formula; case; functional; remark; result
amorphous SiO2 with 4.1 OH per nm²; Nb atom (bonded to 5 Cl, and to O of the surface) of intact adsorbed NbCl5, coverage 0.69 per nm²; r2SCAN ΔSCF on r2SCAN+rVV10 geometries; "not checked against measurements; one small patch, and a learned potential made the glass; the surface is metastable, as it has a lower form; less sure for a transition metal in a compound"; "XPS chemical shift of Nb 3d5/2 vs. Nb bonded to 5 Cl in NbCl5(g) -0.91 eV; initial-state contribution to the Nb 3d5/2 core-level shift relative to Nb bonded to 5 Cl in gas-phase NbCl5 -0.24 eV; final-state relaxation contribution to the Nb 3d5/2 chemical shift from niobium bonded to 5 chlorine atoms in the free NbCl5 molecule -0.67 eV"
bare α-Al2O3(0001); "Nb atom (in Cl4Nb; bonded to 4 Cl, and to 3 O of the surface) of reacted NbCl5 (split into Cl4Nb (on Al and O) and Cl (on Al)), coverage 0.73 per nm²"; r2SCAN ΔSCF on r2SCAN+rVV10 geometries; "not checked against measurements; other products may be lower; less sure, as electrons probably drifted into a level that the hole pulls down; less sure for a transition metal in a compound"; "XPS chemical shift of Nb 3d5/2 vs. Nb bonded to 5 Cl in NbCl5(g) -1.95 eV; final-state relaxation contribution to the Nb 3d5/2 chemical shift from niobium bonded to 5 chlorine atoms in the free NbCl5 molecule -1.42 eV"
gaseous niobium pentafluoride (NbF5); Nb atom (bonded to 5 F), isolated molecule; r2SCAN ΔSCF on r2SCAN+rVV10 geometries; "its lab check passed, but lacked some of these elements; less sure for a transition metal in a compound"; "XPS chemical shift of Nb 3d5/2 vs. Nb bonded to 5 Cl in NbCl5(g) 2.40 eV; initial-state contribution to the Nb 3d5/2 core-level shift relative to Nb bonded to 5 Cl in gas-phase NbCl5 0.72 eV; final-state relaxation contribution to the Nb 3d5/2 chemical shift from niobium bonded to 5 chlorine atoms in the free NbCl5 molecule 1.68 eV"
bare Rh(111); Nb atom (bonded to 5 Cl, and to 3 Rh of the surface) of intact adsorbed NbCl5, coverage 1.01 per nm²; RPBE ΔSCF on r2SCAN+rVV10 geometries; "not checked against measurements; at best metastable, as a reacted form is lower; less sure for a transition metal in a compound"; work-function-corrected Nb 3d5/2 binding energy shift vs. Nb with 5 bonded Cl neighbours in NbCl5 vapour (Φ of the adsorbate-free surface added) -4.78 eV